{"formula": "ordered Mo₀.₅W₀.₅V₄", "sg": "P4/m, #83", "case": "SL with (m, n) = (1, 1)", "xc": "DFT (PBEsol)", "volume per atom [Å^3/atom]": 13.5}
{"formula": "GaInAg₂O₄", "sg": "P2/c, #13", "case": "SL with (m, n) = (2, 2)", "xc": "r2SCAN+D4", "remark": "doubtful: it includes the strain energy of another functional's geometry", "E_form [eV/atom]": -1.37}
{"formula": "CuScSi", "sg": "P6₃/mmc, #194", "xc": "DFT (PBEsol)", "volume per atom [Å^3/atom]": 15.5}
{"formula": "AuCdPd₄W₂", "sg": "R-3m, #166", "case": "SL with (m, n) = (2, 2)", "xc": "PET-OMAD-S (machine-learned potential)", "volume per atom [Å^3/atom]": 15.6}
{"formula": "Al₂PdNiTc₂Ti₂", "sg": "P-4m2, #115", "case": "SL with (m, n) = (1, 1)", "xc": "mBEEF", "remark": "doubtful: the average over energy may be far from the value at the Fermi level itself, and can even change the other way", "density of states within about 0.4 eV of the Fermi energy [states/eV per atom]": 0.254}
{"formula": "Pt₂CoFe₃", "sg": "P2/m, #10", "xc": "DFT (PBEsol)", "mean interatomic distance between platinum and its 13 nearest neighbouring atoms [Å]": 2.692}
{"formula": "CdSSe2", "sg": "C2/m", "xc": "r2SCAN meta-GGA", "E_form [eV/atom]": -0.09}
{"formula": "HfSSe", "case": "sheet, two layers, parallel, Se over S", "xc": "DFT (PBEsol)", "remark": "doubtful", "EA [eV]": 5.20}
{"formula": "In2Al2PNSb2", "sg": "P-4m2", "case": "2 + 2 superlattice", "xc": "HSE06 hybrid DFT", "calculated bandgap [eV]": 0.00}
{"formula": "CdZnHg₂S₄", "sg": "Pm, #6", "case": "SL with (m, n) = (2, 2)", "xc": "PET-MAD-S 1.6 (machine-learned potential)", "isotropic shear modulus μ (Hill approximation) [GPa]": 17.57, "modulus of elasticity (Hill average) [GPa]": 47.99, "ν (Hill average)": 0.366, "longitudinal sound speed in the polycrystalline material [km s⁻¹]": 3.696, "isotropic aggregate VS [km s⁻¹]": 1.700, "θD from elastic constants [K]": 197.3}
{"formula": "Nb2V2Pt", "sg": "P2/m", "case": "1 + 1 superlattice", "xc": "MS2", "density of states within about 0.4 eV of the Fermi energy [states/eV per atom]": 1.123}
{"formula": "Ga₂CoMgSr", "sg": "P4/mmm, #123", "xc": "HISS", "remark": "doubtful", "magnetic moment per atom [μ_B/atom]": 0.23}
{"formula": "Ta6GaPt", "sg": "Pm-3", "xc": "vdW-DF-cx", "density of states within about 0.4 eV of the Fermi energy [states/eV per atom]": 1.098}
{"formula": "PbSnIn₄Zn₂Sr₂", "sg": "P4mm, #99", "case": "SL with (m, n) = (1, 1)", "xc": "SCAN", "remark": "doubtful: it includes the strain energy of another functional's geometry", "E_form [eV/atom]": -0.42}
{"formula": "ScCoB2", "sg": "Amm2", "xc": "MACE-MPA-0 (machine-learned potential)", "K0 [GPa]": 132}
{"formula": "Mo₂ZnMnO₈", "sg": "P-1, #2", "case": "SL with (m, n) = (2, 2)", "xc": "r2SCAN meta-GGA", "mean interatomic distance between manganese and its 6 nearest neighbouring atoms [Å]": 2.124}